Calculated properties

We ran PBEsol+DMFT on CoNi2InSb [P-6m2] (-1.5% uniaxial strain along [1-100]) and found that its maximum PM-phase persistent d-shell moment is 0.225 μB, its largest instantaneous d-shell moment m_inst is 1.346 μB and its mass enhancement factor is 1.475.